clean W(110) surface after uptake of 7.1 S atoms/nm², 0.85 nm² surface cell
functional: r2SCAN+rVV10
remark: from a provisional projection
mean ICOHP of the intact back bonds to W before the modification (surface W bonded to 2 S of the added atoms): -2.60 eV
mean ICOHP of the intact back bonds to W after the modification (surface W bonded to 2 S of the added atoms): -2.29 eV